Computed values

When a Heusler TaNi2Ga(110) slab (film 10.4 angstroms in thickness) is calculated with r²SCAN, the surface energy is 2.11 J/m².
When a MgZn3Se3Te(11-20) slab (P3m1) (film 4.1 angstroms in thickness) is calculated with r²SCAN, the ionization potential is 6.21 eV.